Calculated properties

- Hf2TiN2 (R-3m), +1.12% shear strain between [0001] and [1-100]: DFT-PBEsol (remark: doubtful: the average over energy may be far from the value at the Fermi level itself, and can even change the other way) electronic DOS in a window of about ±0.2 eV centered on the Fermi energy 0.527 states/eV per atom
- FeSi-type PtAl: HISS electronic DOS in a window of about ±0.2 eV centered on the Fermi energy 0.145 states/eV per atom
- Zr₂PtAl₃ (P3m1), constrained to the Ti₂PtAl₃ lattice: DFT-PBEsol electronic DOS in a window of about ±0.2 eV centered on the Fermi energy 0.766 states/eV per atom
- HfAlSe (P4/nmm): hybrid DFT (HSE06) electronic DOS in a window of about ±0.2 eV centered on the Fermi energy 0.252 states/eV per atom
- Ga₂AlPSb₂ (P3m1): DFT (r2SCAN) electronic DOS in a window of about ±0.2 eV centered on the Fermi energy 0.027 states/eV per atom
- Li₅Pd (P-62m), constrained to the Mg₅Pd lattice: DFT-PBEsol electronic DOS in a window of about ±0.2 eV centered on the Fermi energy 0.361 states/eV per atom
- Ta₃PtN (Pm-3m), constrained to the V₃PtN lattice: BEEF-vdW electronic DOS in a window of about ±0.2 eV centered on the Fermi energy 0.596 states/eV per atom
- V₂WGe₂Si₄ (C222): BLYP electronic DOS in a window of about ±0.2 eV centered on the Fermi energy 0.427 states/eV per atom
- FeB-type TiSi (Pnma), -0.5% biaxial strain in the (001) plane: DFT-PBEsol electronic DOS in a window of about ±0.2 eV centered on the Fermi energy 0.300 states/eV per atom, total energy per atom referenced to zero strain 0.789 meV/atom, average in-plane stress (tensile positive) -1.724 GPa
- ScNiGe (P6₃mc): DFT (LDA) electronic DOS in a window of about ±0.2 eV centered on the Fermi energy 0.675 states/eV per atom
- V₄Ni (C2/m), under biaxial strain of +3% in the (001) plane: DFT (r2SCAN) electronic DOS in a window of about ±0.2 eV centered on the Fermi energy 0.977 states/eV per atom, total energy per atom referenced to zero strain 20.51 meV/atom, average in-plane stress (tensile positive) 8.823 GPa
- YZnSn₂ (P4/nmm), under biaxial strain of -0.5% in the (001) plane: TM electronic DOS in a window of about ±0.2 eV centered on the Fermi energy 0.406 states/eV per atom